formula & space group & case & method & remark & result \\
\hline
cubic Cu$_3$Si & Pm$\bar{3}$m & (311) surface plane, 9.7 Å thick film & BEEF-vdW & doubtful & electronic density of states near the Fermi level (within about 0.2 eV) 0.334 states/eV per atom \\
trigonal Co$_2$Mo$_3$NiSi$_3$ & P3m1 & (11$\bar{2}$0) surface plane, 3.8 Å thick film & DFT (PBEsol) & - & electronic density of states near the Fermi level (within about 0.2 eV) 0.855 states/eV per atom; spin polarisation in the vicinity of the Fermi level -3.65 %; largest atomic spin magnetic moment 0.921 Bohr magnetons \\
YNi4As2 & P42/mnm & (001) surface, 7.5 Å film & SOGGA & - & electronic density of states near the Fermi level (within about 0.2 eV) 0.973 states/eV per atom \\
monoclinic Cu$_2$InPd$_8$ & C2/m & (001) surface plane, 11.8 Å thick film & DFT (r2SCAN) & - & electronic density of states near the Fermi level (within about 0.2 eV) 0.824 states/eV per atom \\
orthorhombic Si$_6$VW$_2$ & Immm & (010) surface plane, 7.8 Å thick film & DFT (PBEsol) & - & electronic density of states near the Fermi level (within about 0.2 eV) 0.777 states/eV per atom \\
MgCo2B2 & I4/mmm & - & SCAN+rVV10 & - & electronic density of states near the Fermi level (within about 0.2 eV) 0.224 states/eV per atom \\
Mn2AlSi & P4/mmm & (110) surface, 6.1 Å film & hybrid DFT (HSE06) & - & electronic density of states near the Fermi level (within about 0.2 eV) 0.269 states/eV per atom; spin polarisation in the vicinity of the Fermi level -28.44 %; largest atomic spin magnetic moment 3.782 Bohr magnetons \\
tetragonal Al$_5$Rh$_4$Ru & P4/mmm & (110) surface plane, 6.3 Å thick film & DFT (r2SCAN) & - & electronic density of states near the Fermi level (within about 0.2 eV) 0.470 states/eV per atom \\